Simulation summary

With transition-state theory on rev-vdW-DF2//r2SCAN+rVV10, we obtain for the reaction O-H* + Hf(NMe2)4 → O-Hf(NMe2)3* + HNMe2 (Hf(NMe2)4 = tetrakis(dimethylamido)hafnium) at a full inhibitor layer of octylphosphonic acid (bound by OctPO3H2 + OH* → PC8H18O3* + H2O; 4.1 per nm²), less one molecule per cell, on a-SiO2 (4.1 OH/nm²) (at a gas pressure of 10 Pa, in a 1.45 nm² simulation cell) (remark: not checked against measurements; an unconfirmed saddle; one patch of a glass that a learned potential made; the reference layer relaxed to a lower form; the separated products may be too high; the slab has a lower form; with estimated vibrations) a log10 of the net rate per site in s⁻¹, ignoring competing reactions (150 °C) of -12.1, a log10 of the net rate per site in s⁻¹, ignoring competing reactions (250 °C) of -10.4 and a log10 of the net rate per site in s⁻¹, ignoring competing reactions (350 °C) of -9.2.
Calculations on the reaction MoCl5 → MoCl4* + Cl* at a full inhibitor layer of trimethoxy(propyl)silane (bound by Si(nPr)(OMe)3 + H* → SiC5H13O2* + CH4O; 2.5 per nm²) on a-HfO2 (6.7 OH/nm²) (at a gas pressure of 10 Pa, in a 1.19 nm² simulation cell) with transition-state theory on optB88-vdW//r2SCAN+rVV10 (remark: not checked against measurements; a product has no bond to the surface, and might desorb; a surface atom is drawn up, over an unknown barrier; from a constrained structure, not a true saddle; one patch of a glass that a learned potential made; with estimated vibrations) yield a log10 of the net rate per site in s⁻¹, ignoring competing reactions (250 °C) of -11.2, a log10 of the net rate per site in s⁻¹, ignoring competing reactions (400 °C) of -9.2 and a log10 of the net rate per site in s⁻¹, ignoring competing reactions (550 °C) of -7.9.
Calculations on the reaction O-H* + Mo(cht)(CO)3 → O-Mo(CO)3(cht·H)* (Mo(cht)(CO)3 = tricarbonyl(cycloheptatriene)molybdenum) on TiN(111) + 1 ML O (next-layer N sites) + 1/3 ML H (on O) (at a gas pressure of 10 Pa, in a 0.93 nm² simulation cell) with transition-state theory on rev-vdW-DF2//r2SCAN+rVV10 (remark: this method missed its lab check on sticking probabilities; a higher saddle may lie on the way; a lower path may exist; a structure isn't fully relaxed; crowded by its periodic images; the product can fall back, so it assumes a further step that takes 1 s) yield a log10 of the net rate per site in s⁻¹, ignoring competing reactions (150 °C) of -10.9, a log10 of the net rate per site in s⁻¹, ignoring competing reactions (250 °C) of -11.6, a log10 of the net rate per site in s⁻¹, ignoring competing reactions (350 °C) of -12.0 and a log10 of the net rate per site in s⁻¹, ignoring competing reactions (450 °C) of -12.3.
With transition-state theory on rev-vdW-DF2//r2SCAN+rVV10, we obtain for the reaction HfCp(NMe2)3 → Hf(C5H5)(NMe2)2* + NMe2* (HfCp(NMe2)3 = (cyclopentadienyl)tris(dimethylamido)hafnium) at a full inhibitor layer of butyltrihydroxysilane (bound by Si(nBu)(OH)3 → SiC4H11O3* + ½ H2; 5.4 per nm²), less one molecule per cell, on bare copper(111) (at a gas pressure of 10 Pa, in a 1.48 nm² simulation cell) (remark: not checked against measurements; a surface atom is drawn up, over an unknown barrier; from a constrained structure, not a true saddle; the final products' energy is unknown; the inhibitors move aside, over an unknown barrier; the reference layer relaxed to a lower form; with estimated vibrations) a log10 of the net rate per site in s⁻¹, ignoring competing reactions (150 °C) of -48.4, a log10 of the net rate per site in s⁻¹, ignoring competing reactions (250 °C) of -40.2 and a log10 of the net rate per site in s⁻¹, ignoring competing reactions (350 °C) of -34.6.
Calculations on the reaction Ru(tmm)(CO)3 → C7H5O3Ru* + H* (by C-H scission; Ru(tmm)(CO)3 = tricarbonyl(trimethylenemethane)ruthenium) at a full inhibitor layer of butanoic acid (bound by nPrCOOH → C4H7O2* + ½ H2; 6.3 per nm²), less one molecule per cell, on bare ruthenium(0001) (at a gas pressure of 10 Pa, in a 1.57 nm² simulation cell) with transition-state theory on optB88-vdW//r2SCAN+rVV10 (remark: not checked against measurements; assumes that the H is carried off; from a constrained structure, not a true saddle; the inhibitors move aside, over an unknown barrier; the top may be a constrained point on the way into the layer; with estimated vibrations) yield a log10 of the net rate per site in s⁻¹, ignoring competing reactions (150 °C) of -20.9, a log10 of the net rate per site in s⁻¹, ignoring competing reactions (250 °C) of -17.2 and a log10 of the net rate per site in s⁻¹, ignoring competing reactions (350 °C) of -14.7.
With transition-state theory on r2SCAN+rVV10, we obtain for the reaction [C5H4N]* + Ru(tmm)(CO)3 → [C5H4N]Ru(tmm)(CO)2* + CO (Ru(tmm)(CO)3 = tricarbonyl(trimethylenemethane)ruthenium) at a full inhibitor layer of pyridine (bound by pyridine → C5H4N* + ½ H2; 4.7 per nm²) on bare tungsten(110) (at a gas pressure of 10 Pa, in a 1.48 nm² simulation cell) (remark: not checked against measurements; from a constrained structure, not a true saddle; other bonds change too; the final products' energy is unknown; with estimated vibrations) a log10 of the net rate per site in s⁻¹, ignoring competing reactions (150 °C) of -30.8.
With transition-state theory on r2SCAN+rVV10, we obtain for the reaction Mo(PhEt)(PhEt·H)* + H2 → MoH(PhEt)* + PhEt·H2 on O-Mo(PhEt)(PhEt·H)*-modified a-Al2O3 (7.2 OH per square nanometre), the chemisorbed product of O-H* + Mo(PhEt)2 → O-Mo(PhEt)(PhEt·H)* (at a gas pressure of 10 Pa, in a 2.22 nm² simulation cell) (remark: not checked against measurements; a lower path may exist; a spin crossing wasn't calculated; a structure isn't fully relaxed; an unconfirmed saddle; its electronic state is in doubt; one patch of a glass that a learned potential made; the saddle may be that of another motion; the slab has a lower form; with estimated vibrations) a log10 of the net rate per site in s⁻¹, ignoring competing reactions (150 °C) of -13.6, a log10 of the net rate per site in s⁻¹, ignoring competing reactions (250 °C) of -9.4, a log10 of the net rate per site in s⁻¹, ignoring competing reactions (350 °C) of -6.7 and a log10 of the net rate per site in s⁻¹, ignoring competing reactions (450 °C) of -4.9.